rhombohedral MnCu4Zn3 in No. 166 by r2SCAN meta-GGA → mean Bader basin volume (Mn) 11.6 Å³, mean Bader basin volume (Cu) 13.1 Å³, mean Bader basin volume (Zn) 12.4 Å³
MnCoZn in I4mm by r2SCAN meta-GGA → site moments (Mn) 3.43 μB, site moments (Co) 1.52 μB, site moments (Zn) -0.07 μB
Ru2GaP in P4/mmm by r2SCAN meta-GGA → elastic constant (C11) 480 GPa, elastic constant (C12) 117 GPa, elastic constant (C13) 156 GPa, elastic constant (C33) 384 GPa, elastic constant (C44) 67.5 GPa, elastic constant (C66) 53.8 GPa
monoclinic Cs3PrNd2Te6 in No. 12 by HSE06 hybrid DFT (remark: 4f levels left out) → calculated band gap 1.89 eV